First-principles data

At the the study of a defect (r²SCAN, against HSE06's band edges) level, an arsenic-for-selenium substitution in orthorhombic Li₃Cu₂Al₅Se₄S₆ (C222) shows a defect's formation energy in mid-gap, under the growth that favours it of 1.26 eV.

According to the study of a defect (r²SCAN, against HSE06's band edges), P on S's site in Cs2PdSi5S12 (I4/mcm) has a defect's formation energy in mid-gap, under the growth that favours it of 2.10 eV, a peak energy of the acceptor's emission of 1.37 eV and a defect's classical barrier to capture of 1.04 eV.

According to the study of a defect (r²SCAN+rVV10, against HSE06's band edges), a magnesium-for-lanthanum substitution in orthorhombic BaLaBiBeS₅ (P2₁2₁2₁) has a defect's formation energy in mid-gap, under the growth that favours it of 0.99 eV.

At the the study of a defect (r²SCAN, against HSE06's band edges) level, a gallium-for-germanium substitution in monoclinic Ag₂BeGeS₄ (Pc) shows a defect's formation energy in mid-gap, under the growth that favours it of 0.13 eV.

At the the study of a defect (r²SCAN, against HSE06's band edges) level, interstitial Cl in CaHf2GeO7 (Cmcm) shows a defect's formation energy in mid-gap, under the growth that favours it of 6.01 eV and a mid-gap cost of interstitial Cl from its element of 4.81 eV.

According to the study of a defect (r²SCAN, against HSE06's band edges), Ni on Cu's site in Li5CuS3 (I-4m2) has a defect's formation energy in mid-gap, under the growth that favours it of 0.96 eV.

According to the study of a defect (r²SCAN, against HSE06's band edges), hydrogen at an interstitial site in tetragonal ScTiRh₂SbTe (P-4m2) has a defect's formation energy in mid-gap, under the growth that favours it of 1.74 eV.

At the the study of a defect (r²SCAN, against HSE06's band edges, with one trapped carrier's self-interaction removed) level, a zinc-for-gallium substitution in chalcopyrite lithium gallium telluride shows a defect's formation energy in mid-gap, under the growth that favours it of -0.04 eV.

According to the study of a defect (r²SCAN, against HSE06's band edges), a lithium-for-beryllium substitution in monoclinic ordered BeSiAs₀.₅P₁.₅ (C2) has a defect's formation energy in mid-gap, under the growth that favours it of 1.21 eV.

At the the study of a defect (r²SCAN+rVV10, against HSE06's band edges) level, P on S's site in Ag3Al5S9 (C2) shows a defect's formation energy in mid-gap, under the growth that favours it of 1.10 eV.

At the the study of a defect (r²SCAN, against HSE06's band edges, with one trapped carrier's self-interaction removed) level, a sodium-for-calcium substitution in rhombohedral K₃Ca₁₂Bi₄Se₃Br₉ (R32) shows a defect's formation energy in mid-gap, under the growth that favours it of -0.05 eV.

At the the study of a defect (r²SCAN+rVV10, against HSE06's band edges) level, Zn on Ga's site in Ag2Ga2AlO5(OH) (P21/m) shows a defect's formation energy in mid-gap, under the growth that favours it of 0.74 eV.